HISS gives N on O's site in amorphous In-Ga-Zn oxide (In:Ga:Zn = 5:1:6) (at an O site originally bonded to Zn at 1.97 Å, In at 2.05 Å, In at 2.12 Å, Zn at 2.33 Å) (remark: a learned potential made the glass; not checked against measurements, and a related check on crystals missed; a single hole may be bound too weakly; one site in one model) an effective two-electron correlation energy (U_eff) of 0.26 eV.

HSE06 (relaxed in HSE06) predicts that low-density amorphous InGaZnO4 (mass density 5.24 g/cm³) containing an O_i defect (at a site where it rests at charge 0 as a peroxide ion, with O bonded to Ga at 1.93 Å, Zn at 2.25 Å, In at 2.48 Å, and O bonded to Zn at 2.11 Å, In at 2.15 Å, Zn at 2.38 Å) (remark: a learned potential made the glass; not checked against measurements, and a related check on crystals missed; one site in one model; a lower form of another sort isn't counted) has an effective two-electron correlation energy (U_eff) of -0.65 eV.

DD-PBE0 gives a single N-for-O substitution in an amorphous oxide with cation composition In:Ga:Zn = 2:1:3 (O site originally coordinated by three In (2.10, 2.10, 2.26 Å) and one Zn (2.17 Å)) (remark: a learned potential made the glass; not checked against measurements, and a related check on crystals missed; a single hole may be bound too weakly; one site in one model) an effective two-electron correlation energy (U_eff) of 0.05 eV.

r2SCAN meta-GGA predicts that V_O near the interface of m-HfO2 (001) over amorphous SiO2 (d = 0.8 Å from interface 2 into the monoclinic HfO2 layer, site with 2 Hf nearest neighbours) (remark: one site in one model; the same calculation in HSE06 missed its lab check) has a spacing of the (q/q−1) and (q+1/q) charge transition levels, U_eff = ε(q/q−1) − ε(q+1/q), at q = +1 of 0.62 eV and a spacing of the (q/q−1) and (q+1/q) charge transition levels, U_eff = ε(q/q−1) − ε(q+1/q), at q = 0 of 1.10 eV.

HISS gives a Si vacancy (V_Si) near the interface of SiO2 with the polar basal faces of 4H-SiC (0.7 Å into the 4H-SiC from interface 1, the Si face, (0001), of 4H-SiC against SiO2, at a site bonded to 3 C + 1 O) (remark: one site in one model; the defect moves or rebonds away from this site; includes a wider rearrangement of the stack; its rebonding leaves an atom further out short of a bond; not converged with the cell's size; a broken-symmetry spin state; the same calculation in HSE06 missed its lab check) a spacing of the (q/q−1) and (q+1/q) charge transition levels, U_eff = ε(q/q−1) − ε(q+1/q), at q = -1 of 0.15 eV.

HSE06 (relaxed in HSE06) predicts that O interstitial in amorphous In-Ga-O (In:Ga = 3:1) (at a site where it rests at charge 0 as a peroxide ion, with O bonded to In at 2.16 Å, In at 2.25 Å, In at 2.45 Å, and O bonded to Ga at 2.01 Å, In at 2.10 Å) (remark: a learned potential made the glass; not checked against measurements, and a related check on crystals missed; one site in one model; a lower form of another sort isn't counted) has an effective two-electron correlation energy (U_eff) of -1.47 eV.

HSE06 hybrid DFT gives interstitial O in amorphous In-Ga oxide (In:Ga = 1:5) (at a site where it rests at charge 0 as a peroxide ion, with O bonded to Ga at 1.85 Å, Ga at 2.34 Å, and O bonded to Ga at 1.96 Å, In at 2.18 Å) (remark: a learned potential made the glass; not checked against measurements, and a related check on crystals missed; a single hole may be bound too weakly; one site in one model; includes a lasting rearrangement of the glass) an effective two-electron correlation energy (U_eff) of -0.63 eV.

HISS gives O interstitial near the amorphous SiO2/amorphous InGaZnO4 interface (0.4 Å into the amorphous InGaZnO4 from interface 2, bonded to 1 O + 1 Si at charge +1, bonded to 1 Si + 1 Zn at charge -2) (remark: one site in one model; the defect moves or rebonds away from this site; not converged with the cell's size; the same calculation in HSE06 missed its lab check) a spacing of the (q/q−1) and (q+1/q) charge transition levels, U_eff = ε(q/q−1) − ε(q+1/q), at q = -1 of -0.72 eV.

DD-PBE0 predicts that an intact O2 molecule in the interstitial space of amorphous In–Ga–Zn oxide (In/Ga/Zn = 1/1/4) (at a site next to a void, relaxing in charge state 0 to triplet O2 with one O–Zn bond of 2.44 Å and the other O not bonded to any metal) (remark: a learned potential made the glass; not checked against measurements, and a related check on crystals missed; one site in one model) has an effective two-electron correlation energy (U_eff) of 0.73 eV.

HSE06 hybrid DFT predicts that a dangling bond on an N atom bonded to two Si, near the Si3N4–Si(001) interface (distance from interface 2 into the amorphous Si3N4: 0.1 Å) (remark: one site in one model; this method missed its lab check) has a spacing of the (q/q−1) and (q+1/q) charge transition levels, U_eff = ε(q/q−1) − ε(q+1/q), at q = 0 of 0.93 eV.

HISS predicts that a single N-for-O substitution in an amorphous oxide with cation composition In:Ga:Zn = 3:1:1 (at an O site with original Zn–O bonds of 2.00 and 2.06 Å and In–O bonds of 2.12 and 2.21 Å) (remark: a learned potential made the glass; not checked against measurements, and a related check on crystals missed; a single hole may be bound too weakly; one site in one model) has an effective two-electron correlation energy (U_eff) of -0.10 eV.

DD-PBE0 predicts that a peroxide defect formed by hole self-trapping (charge state +2) in amorphous In-Ga-Zn-O (In:Ga:Zn = 5:1:3) (within a few Å of a VBM O site, initial bond lengths: O–Zn 2.00 Å, O–In 2.09 and 2.14 Å) (remark: a learned potential made the glass; not checked against measurements, and a related check on crystals missed; a single hole may be bound too weakly; one site in one model) has an effective two-electron correlation energy (U_eff) of -0.67 eV.

DD-PBE0 predicts that interstitial O in amorphous In-Ga-Zn oxide (In:Ga:Zn = 1:4:1) (at a site where it rests at charge 0 as a peroxide ion, with O bonded to Ga at 2.03 Å, Ga at 2.10 Å, and O bonded to Zn at 2.03 Å, In at 2.17 Å, In at 2.25 Å) (remark: a learned potential made the glass; not checked against measurements, and a related check on crystals missed; a single hole may be bound too weakly; one site in one model) has an effective two-electron correlation energy (U_eff) of -0.73 eV.

r2SCAN meta-GGA predicts that Ga_Hf near the a-HfO2/a-InGaZn4O7 interface (site in the amorphous HfO2 film, 6.1 Å off interface 1, CN = 7 (O)) (remark: one site in one model; includes a wider rearrangement of the stack; the same calculation in HSE06 missed its lab check) has a spacing of the (q/q−1) and (q+1/q) charge transition levels, U_eff = ε(q/q−1) − ε(q+1/q), at q = 0 of -0.57 eV.

HSE06 hybrid DFT predicts that a Si dangling bond (backed by three N) near the interface of Si3N4 on the polar faces of Al0.25Ga0.75N (5.1 Å into the amorphous Si3N4 from interface 2, the N face, (000-1), of Al0.25Ga0.75N against Si3N4) (remark: one site in one model; this method missed its lab check) has a spacing of the (q/q−1) and (q+1/q) charge transition levels, U_eff = ε(q/q−1) − ε(q+1/q), at q = 0 of 1.33 eV.

HSE06 hybrid DFT gives nitrogen incorporated in place of oxygen in an amorphous In-Ga-O network (In-to-Ga ratio of 2 to 1) (in place of an O atom that was bonded to four In atoms at 2.12, 2.15, 2.24 and 2.26 Å) (remark: a learned potential made the glass; not checked against measurements, and a related check on crystals missed; a single hole may be bound too weakly; one site in one model) an effective two-electron correlation energy (U_eff) of -0.50 eV.